DFT results

NbMoTe$_4$, two-dimensional (2D) nanosheet, +1% equibiaxial in-plane strain
functional: PBEsol
remark: doubtful
electronic density of states near the Fermi level (within about 0.2 eV): 0.404 states/eV per atom